Within vdW-DF2, CsKTaBr4I2 in I-4m2 (remark: doubtful: the cell and its end members may not have kept one structure) is found to have a ΔH_mix relative to Cs2TaBr4I2 (I4/mmm) and K2TaBr4I2 (I4/mmm) of 5.475 meV atom⁻¹.